1. Hg4TeS3 (Pmn21): r²SCAN+rVV10 density 7.70 g/cm³, formation energy with respect to competing phases 46 meV/atom, cohesive energy per atom 2.01 eV/atom
2. D03 Ta3W(3 3 1) (Fm-3m): r²SCAN+rVV10 E_vac − EF 4.41 eV
3. Ir3Zn5 (Cmmm), neutral vacant Zn site, Zn-rich limit: r2SCAN formation energy 1.62 eV
4. Cd2Zn2Te3Se (C2), (101) surface: r²SCAN+rVV10 ionization potential 5.60 eV